First-principles data

Ba2GeAs2(11-1) surface [P21/c], top layer As, then Ba, from the bulk band edges by HSE06 => conduction band minimum below the vacuum level 2.28 eV
Pu(IO3)4(110) surface [P42/n], top layer O, then I2O2, from the bulk band edges by r²SCAN+rVV10 => conduction band minimum below the vacuum level 6.25 eV